Within a dielectric-dependent hybrid + spin-orbit coupling, the interface of Ba$_{0.5}$Pb$_{0.5}$TiO$_{3}$ with Sr$_{0.5}$Pb$_{0.5}$Zr$_{0.25}$Sn$_{0.75}$O$_{3}$, coherently strained to (001)-oriented Sr$_{0.5}$Pb$_{0.5}$Zr$_{0.25}$Sn$_{0.75}$O$_{3}$ (remark: this method failed a lab check: barrier for electrons) is found to have a conduction band step from the first layer to the second layer of 1.50 eV.
Within HSE06 + spin-orbit coupling, the interface of AlGaAs (Al fraction 0.4375) with GaAs, coherently strained to (001)-oriented GaAs is found to have a conduction band step from the first layer to the second layer of -0.359 eV, a valence band step from the second layer to the first layer of -0.252 eV, a theoretical band gap E$_{g}$ of the first layer of 1.92 eV and a theoretical band gap E$_{g}$ of the second layer of 1.30 eV.
the interface of AlAsP (P fraction 0.8125) with In$_{0.125}$Al$_{0.625}$Ga$_{0.25}$As$_{0.375}$P$_{0.625}$, coherently strained to (001)-oriented AlAs$_{0.375}$P$_{0.625}$ was studied in HSE06 + spin-orbit coupling, where its conduction band step from the first layer to the second layer equals 0.286 eV, its valence band step from the second layer to the first layer equals -0.375 eV, its theoretical band gap E$_{g}$ of the first layer equals 2.08 eV and its theoretical band gap E$_{g}$ of the second layer equals 1.99 eV.
the interface of In$_{0.6875}$Ga$_{0.3125}$As$_{0.3125}$P$_{0.6875}$ with InP, coherently strained to (001)-oriented InP was studied in HSE06 + spin-orbit coupling, where its conduction band step from the first layer to the second layer equals 0.0774 eV, its valence band step from the second layer to the first layer equals 0.221 eV, its theoretical band gap E$_{g}$ of the first layer equals 1.09 eV and its theoretical band gap E$_{g}$ of the second layer equals 1.38 eV.
Within HSE06 + spin-orbit coupling, the interface of In$_{0.4375}$Al$_{0.5625}$As$_{0.25}$P$_{0.75}$ with In$_{0.0625}$Al$_{0.5625}$Ga$_{0.375}$As$_{0.875}$P$_{0.125}$, coherently strained to (001)-oriented GaAs is found to have a conduction band step from the first layer to the second layer of 0.148 eV, a valence band step from the second layer to the first layer of -0.278 eV, a theoretical band gap E$_{g}$ of the first layer of 2.08 eV and a theoretical band gap E$_{g}$ of the second layer of 1.95 eV.
Within HSE06 + spin-orbit coupling, the interface of SiGe (Ge fraction 0.71875) with SiGe (Ge fraction 0.5625), coherently strained to (001)-oriented Si is found to have a conduction band step from the first layer to the second layer of -0.0625 eV, a valence band step from the second layer to the first layer of 0.166 eV, a theoretical band gap E$_{g}$ of the first layer of 0.630 eV and a theoretical band gap E$_{g}$ of the second layer of 0.733 eV.
the interface of Zn$_{0.4375}$Mg$_{0.5625}$S$_{0.6875}$Te$_{0.3125}$ with Hg$_{0.125}$Zn$_{0.875}$S$_{0.25}$Se$_{0.75}$, coherently strained to (001)-oriented ZnSe was studied in HSE06 + spin-orbit coupling, where its conduction band step from the first layer to the second layer equals -0.634 eV, its valence band step from the second layer to the first layer equals 0.240 eV, its theoretical band gap E$_{g}$ of the first layer equals 2.40 eV and its theoretical band gap E$_{g}$ of the second layer equals 2.01 eV.
the interface of GaAs with InGaAs (In fraction 0.0625), coherently strained to (001)-oriented GaAs was studied in HSE06 + spin-orbit coupling, where its conduction band step from the first layer to the second layer equals -0.0796 eV, its valence band step from the second layer to the first layer equals -0.0332 eV, its theoretical band gap E$_{g}$ of the first layer equals 1.30 eV and its theoretical band gap E$_{g}$ of the second layer equals 1.19 eV.
the interface of β-(Al$_{0.375}$Ga$_{0.625}$)$_{2}$O$_{3}$ with β-AlGaO$_{3}$, coherently strained to ($\bar{2}$01)-oriented β-Al$_{1.5}$Ga$_{0.5}$O$_{3}$ was studied in a dielectric-dependent hybrid + spin-orbit coupling, where its conduction band step from the first layer to the second layer equals 0.273 eV, its theoretical band gap E$_{g}$ of the first layer equals 6.10 eV and its theoretical band gap E$_{g}$ of the second layer equals 6.46 eV.
Within HSE06 + spin-orbit coupling, GaAs0.5Sb0.5/Al0.4375Ga0.5625As0.25Sb0.75 on AlAs0.25Sb0.75(001) is found to have a conduction band step from the first layer to the second layer of 0.603 eV, a valence band step from the second layer to the first layer of 0.123 eV, a theoretical band gap E$_{g}$ of the first layer of 0.409 eV and a theoretical band gap E$_{g}$ of the second layer of 1.14 eV.
Within a dielectric-dependent hybrid + spin-orbit coupling, K0.5Ag0.5NbO3/Sr0.5Pb0.5Hf0.75Sn0.25O3 on PrScO3(001) (remark: this method failed a lab check: barrier for electrons) is found to have a conduction band step from the first layer to the second layer of 1.96 eV.
Within HSE06 + spin-orbit coupling, GaN/In0.125Al0.75Ga0.125N on GaN(0001) is found to have a conduction band step from the first layer to the second layer of 0.494 eV, a theoretical band gap E$_{g}$ of the first layer of 3.22 eV and a theoretical band gap E$_{g}$ of the second layer of 4.08 eV.
Within HSE06 + spin-orbit coupling, AlAs0.5625Sb0.4375/AlAs on AlAs0.8125Sb0.1875(001) is found to have a conduction band step from the first layer to the second layer of -0.120 eV, a valence band step from the second layer to the first layer of 0.573 eV, a theoretical band gap E$_{g}$ of the first layer of 1.39 eV and a theoretical band gap E$_{g}$ of the second layer of 1.84 eV.
Within a dielectric-dependent hybrid + spin-orbit coupling, the interface of β-(In$_{0.125}$Ga$_{0.875}$)$_{2}$O$_{3}$ with β-(In$_{0.25}$Ga$_{0.75}$)$_{2}$O$_{3}$, coherently strained to (010)-oriented β-Al$_{0.75}$In$_{0.5}$Ga$_{0.75}$O$_{3}$ is found to have a conduction band step from the first layer to the second layer of -0.233 eV, a theoretical band gap E$_{g}$ of the first layer of 4.74 eV and a theoretical band gap E$_{g}$ of the second layer of 4.45 eV.
Within HSE06 + spin-orbit coupling, the interface of InGaAs (In fraction 0.8125) with In$_{0.25}$Al$_{0.1875}$Ga$_{0.5625}$As$_{0.5}$Sb$_{0.5}$, coherently strained to (001)-oriented InP is found to have a conduction band step from the first layer to the second layer of 0.690 eV, a valence band step from the second layer to the first layer of -0.302 eV, a theoretical band gap E$_{g}$ of the first layer of 0.421 eV and a theoretical band gap E$_{g}$ of the second layer of 0.810 eV.
the interface of InAs with InAlAs (In fraction 0.375), coherently strained to (001)-oriented In$_{0.77}$Ga$_{0.23}$As was studied in HSE06 + spin-orbit coupling, where its conduction band step from the first layer to the second layer equals 0.820 eV, its valence band step from the second layer to the first layer equals 0.264 eV, its theoretical band gap E$_{g}$ of the first layer equals 0.315 eV and its theoretical band gap E$_{g}$ of the second layer equals 1.40 eV.
the interface of HgMgS (Hg fraction 0.0625) with CdMgS (Cd fraction 0.3125), coherently strained to (001)-oriented GaAs was studied in HSE06 + spin-orbit coupling, where its conduction band step from the first layer to the second layer equals -0.119 eV, its valence band step from the second layer to the first layer equals -0.164 eV, its theoretical band gap E$_{g}$ of the first layer equals 3.81 eV and its theoretical band gap E$_{g}$ of the second layer equals 3.53 eV.
Within HSE06 + spin-orbit coupling, the interface of InAlN (In fraction 0.125) with AlGaN (Al fraction 0.75), coherently strained to (0001)-oriented Al$_{0.3125}$Ga$_{0.6875}$N is found to have a conduction band step from the first layer to the second layer of 0.293 eV, a theoretical band gap E$_{g}$ of the first layer of 4.40 eV and a theoretical band gap E$_{g}$ of the second layer of 4.70 eV.
Within a dielectric-dependent hybrid + spin-orbit coupling, the interface of β-Al$_{0.5}$In$_{0.25}$Ga$_{1.25}$O$_{3}$ with β-Al$_{0.5}$In$_{0.5}$GaO$_{3}$, coherently strained to (001)-oriented β-Al$_{0.5}$In$_{0.5}$GaO$_{3}$ is found to have a conduction band step from the first layer to the second layer of -0.156 eV, a theoretical band gap E$_{g}$ of the first layer of 4.90 eV and a theoretical band gap E$_{g}$ of the second layer of 4.66 eV.
the interface of In$_{0.125}$Ga$_{0.875}$As$_{0.375}$Sb$_{0.625}$ with GaAsSb (Sb fraction 0.6875), coherently strained to (001)-oriented InP was studied in HSE06 + spin-orbit coupling, where its conduction band step from the first layer to the second layer equals 0.137 eV, its valence band step from the second layer to the first layer equals -0.0167 eV, its theoretical band gap E$_{g}$ of the first layer equals 0.531 eV and its theoretical band gap E$_{g}$ of the second layer equals 0.652 eV.
the interface of MgS$_{0.625}$Se$_{0.125}$Te$_{0.25}$ with ZnCdS (Zn fraction 0.0625), coherently strained to (001)-oriented InP was studied in HSE06 + spin-orbit coupling, where its conduction band step from the first layer to the second layer equals -1.33 eV, its valence band step from the second layer to the first layer equals 0.370 eV, its theoretical band gap E$_{g}$ of the first layer equals 3.07 eV and its theoretical band gap E$_{g}$ of the second layer equals 2.10 eV.
Al0.5Ga0.5N/Al0.625Ga0.375N on AlN(0001) was studied in HSE06 + spin-orbit coupling, where its conduction band step from the first layer to the second layer equals 0.170 eV, its theoretical band gap E$_{g}$ of the first layer equals 4.37 eV and its theoretical band gap E$_{g}$ of the second layer equals 4.69 eV.
the interface of AlGaN (Al fraction 0.1875) with AlN, coherently strained to (0001)-oriented In$_{0.125}$Al$_{0.875}$N was studied in HSE06 + spin-orbit coupling, where its conduction band step from the first layer to the second layer equals 1.16 eV, its theoretical band gap E$_{g}$ of the first layer equals 3.62 eV and its theoretical band gap E$_{g}$ of the second layer equals 5.25 eV.
the interface of InGaP (In fraction 0.4375) with AlGaAs (Al fraction 0.625), coherently strained to (001)-oriented AlAs$_{0.9375}$P$_{0.0625}$ was studied in HSE06 + spin-orbit coupling, where its conduction band step from the first layer to the second layer equals 0.132 eV, its valence band step from the second layer to the first layer equals -0.123 eV, its theoretical band gap E$_{g}$ of the first layer equals 1.95 eV and its theoretical band gap E$_{g}$ of the second layer equals 1.96 eV.
the interface of ZnMgS (Zn fraction 0.25) with MgS, coherently strained to (001)-oriented MgS was studied in HSE06 + spin-orbit coupling, where its conduction band step from the first layer to the second layer equals 0.162 eV, its valence band step from the second layer to the first layer equals 0.316 eV, its theoretical band gap E$_{g}$ of the first layer equals 4.06 eV and its theoretical band gap E$_{g}$ of the second layer equals 4.54 eV.
PbHfO3/KTa0.25Nb0.75O3 on PbHfO3(001) was studied in a dielectric-dependent hybrid + spin-orbit coupling (remark: this method failed a lab check: barrier for electrons), where its conduction band step from the first layer to the second layer equals -1.12 eV.
Within a dielectric-dependent hybrid + spin-orbit coupling, the interface of β-(Al0.375Ga0.625)2O3 with β-(Al0.125Ga0.875)2O3, coherently strained to (001)-oriented β-(Al0.375Ga0.625)2O3 is found to have a conduction band step from the first layer to the second layer of -0.471 eV, a theoretical band gap E$_{g}$ of the first layer of 5.94 eV and a theoretical band gap E$_{g}$ of the second layer of 5.41 eV.
Within HSE06 + spin-orbit coupling, GaAs/In0.375Al0.125Ga0.5As on GaAs(001) is found to have a conduction band step from the first layer to the second layer of -0.150 eV, a valence band step from the second layer to the first layer of -0.0889 eV, a theoretical band gap E$_{g}$ of the first layer of 1.30 eV and a theoretical band gap E$_{g}$ of the second layer of 1.07 eV.
Within HSE06 + spin-orbit coupling, In0.9375Al0.0625As0.875Sb0.125/In0.8125Al0.1875As0.4375Sb0.5625 on GaSb(001) is found to have a conduction band step from the first layer to the second layer of 0.451 eV, a valence band step from the second layer to the first layer of -0.312 eV, a theoretical band gap E$_{g}$ of the first layer of 0.250 eV and a theoretical band gap E$_{g}$ of the second layer of 0.389 eV.
Within HSE06 + spin-orbit coupling, the interface of In$_{0.375}$Al$_{0.0625}$Ga$_{0.5625}$As with GaAsSb (Sb fraction 0.5), coherently strained to (001)-oriented InP is found to have a conduction band step from the first layer to the second layer of 0.371 eV, a valence band step from the second layer to the first layer of -0.348 eV, a theoretical band gap E$_{g}$ of the first layer of 0.719 eV and a theoretical band gap E$_{g}$ of the second layer of 0.741 eV.
Within HSE06 + spin-orbit coupling, the interface of In$_{0.3125}$Al$_{0.625}$Ga$_{0.0625}$As with GaAsP (P fraction 0.1875), coherently strained to (001)-oriented GaAs is found to have a conduction band step from the first layer to the second layer of -0.132 eV, a valence band step from the second layer to the first layer of -0.177 eV, a theoretical band gap E$_{g}$ of the first layer of 1.77 eV and a theoretical band gap E$_{g}$ of the second layer of 1.46 eV.
the interface of In$_{0.3125}$Ga$_{0.6875}$As$_{0.9375}$P$_{0.0625}$ with InAlP (In fraction 0.25), coherently strained to (001)-oriented In$_{0.25}$Al$_{0.75}$P was studied in HSE06 + spin-orbit coupling, where its conduction band step from the first layer to the second layer equals 0.151 eV, its valence band step from the second layer to the first layer equals 1.06 eV, its theoretical band gap E$_{g}$ of the first layer equals 0.987 eV and its theoretical band gap E$_{g}$ of the second layer equals 2.20 eV.